Computed values

Ag₃Al₂Cu [P4mm]; r²SCAN; electronic density of states near the Fermi level (within about 0.2 eV): 0.237 states/eV per atom
B₁₂Np (001) [Fm3̄m], 11.1 Å thick film; PBEsol; electronic density of states near the Fermi level (within about 0.2 eV): 0.550 states/eV per atom; spin polarisation near the Fermi level: 45.16 %